At the r²SCAN on HSE06 geometries level, a Fe interstitial defect in wurtzite gallium nitride (charge +3, spin 5/2, about C3v symmetry, nucleus: Ga with 4 N at 1.93 to 2.05 Å, 3.99 Å from the atom with the most spin, mean of 3 alike) shows a quadrupole coupling eQVzz/h of ⁶⁹Ga of 32.4 MHz and a net spin on the atom (in its Voronoi cell) of 0.018 electrons.